Calculated properties

| Compound | Symmetry | Functional | Result |
|---|---|---|---|
| Rb3Sm2YO6 | C2/m | r²SCAN | O 2p PDOS per atom integrated over occupied states 5.1; O 2p-band center vs. VBM (occupied states) -0.96 eV |
| orthorhombic Na2CoSe2 | Ibam | r²SCAN | Co 3d PDOS per atom integrated over occupied states 7.5; Co 3d-band center vs. VBM (occupied states) -2.42 eV; Se 4p PDOS per atom integrated over occupied states 5.1; Se 4p-band center vs. VBM (occupied states) -2.54 eV |
| trigonal Hf2Ni6Al | P-3m1 | r²SCAN | Hf 5d PDOS per atom integrated over occupied states 3.1; occupied Hf 5d band center relative to the Fermi level -2.89 eV; Ni 3d PDOS per atom integrated over occupied states 8.8; occupied Ni 3d band center relative to the Fermi level -2.20 eV; Al 3p PDOS per atom integrated over occupied states 2.5; occupied Al 3p band center relative to the Fermi level -3.86 eV |
| YZnIn | Imm2 | r²SCAN | In 5p PDOS per atom integrated over occupied states 2.8; occupied In 5p band center relative to the Fermi level -2.46 eV |
| La3Pd4In7 | C2/m | r²SCAN | In 5s PDOS per atom integrated over occupied states 1.1; occupied In 5s band center relative to the Fermi level -5.72 eV; In 5p PDOS per atom integrated over occupied states 2.0; occupied In 5p band center relative to the Fermi level -2.70 eV |
| Nb2SiTe4 | P2/m | r2SCAN+rVV10 | Nb 4d PDOS per atom integrated over occupied states 4.3; occupied Nb 4d band center relative to the Fermi level -2.65 eV; Si 3p PDOS per atom integrated over occupied states 2.7; Te 5s PDOS per atom integrated over occupied states 1.8; occupied Te 5s band center relative to the Fermi level -11.40 eV; Te 5p PDOS per atom integrated over occupied states 4.1 |
| EuYbSn | P63/mmc | r²SCAN | Eu 5d PDOS per atom integrated over occupied states 1.5; occupied Eu 5d band center relative to the Fermi level -1.99 eV; Eu 4f PDOS per atom integrated over occupied states 6.9; occupied Eu 4f band center relative to the Fermi level -0.46 eV; Yb 5d PDOS per atom integrated over occupied states 1.6; occupied Yb 5d band center relative to the Fermi level -2.47 eV |
| Zr6Zn23As | Fm-3m | r²SCAN | As 4p PDOS per atom integrated over occupied states 3.7; occupied As 4p band center relative to the Fermi level -4.22 eV |
| tetragonal VW2Ru9 | P4/mmm | r²SCAN | V 3d PDOS per atom integrated over occupied states 3.8; occupied V 3d band center relative to the Fermi level -2.01 eV; W 5d PDOS per atom integrated over occupied states 4.7; occupied W 5d band center relative to the Fermi level -3.22 eV; Ru 4d PDOS per atom integrated over occupied states 7.2; occupied Ru 4d band center relative to the Fermi level -2.90 eV |
| monoclinic K4Ba2GeP4 | Cc | r2SCAN+rVV10 | Ge 4p PDOS per atom integrated over occupied states 2.6; P 3p PDOS per atom integrated over occupied states 4.5; P 3p-band center vs. VBM (occupied states) -1.10 eV |
| orthorhombic PrFeSb3 | Pbcm | r²SCAN | Sb 5p PDOS per atom integrated over occupied states 3.5; occupied Sb 5p band center relative to the Fermi level -2.98 eV |
| TiMo7 | P4/mmm | r²SCAN | Ti 3d PDOS per atom integrated over occupied states 2.8; occupied Ti 3d band center relative to the Fermi level -1.78 eV; Mo 4d PDOS per atom integrated over occupied states 5.2; occupied Mo 4d band center relative to the Fermi level -2.61 eV |
| cubic ScHfFeRu | F-43m | r²SCAN | Sc 3d PDOS per atom integrated over occupied states 1.9; occupied Sc 3d band center relative to the Fermi level -1.83 eV; Hf 5d PDOS per atom integrated over occupied states 3.0; occupied Hf 5d band center relative to the Fermi level -2.09 eV; Fe 3d PDOS per atom integrated over occupied states 7.0; occupied Fe 3d band center relative to the Fermi level -1.06 eV |
| trigonal ordered Hf0.5Zr0.5P | P-3m1 | r²SCAN | Hf 5d PDOS per atom integrated over occupied states 3.1; Zr 4d PDOS per atom integrated over occupied states 3.1; occupied Zr 4d band center relative to the Fermi level -3.29 eV; P 3p PDOS per atom integrated over occupied states 3.8; occupied P 3p band center relative to the Fermi level -4.04 eV |
| tetragonal La2RuIr3Ge4 | P-4m2 | r²SCAN | Ir 5d PDOS per atom integrated over occupied states 8.1; occupied Ir 5d band center relative to the Fermi level -2.92 eV; Ge 4s PDOS per atom integrated over occupied states 1.4; occupied Ge 4s band center relative to the Fermi level -9.31 eV; Ge 4p PDOS per atom integrated over occupied states 2.7; occupied Ge 4p band center relative to the Fermi level -3.79 eV |
| tetragonal Ti2NiRh2CuAl2 | P-4m2 | r²SCAN | Ti 3d PDOS per atom integrated over occupied states 2.8; occupied Ti 3d band center relative to the Fermi level -2.50 eV; Ni 3d PDOS per atom integrated over occupied states 8.8; occupied Ni 3d band center relative to the Fermi level -2.63 eV; Rh 4d PDOS per atom integrated over occupied states 8.4; occupied Rh 4d band center relative to the Fermi level -3.36 eV |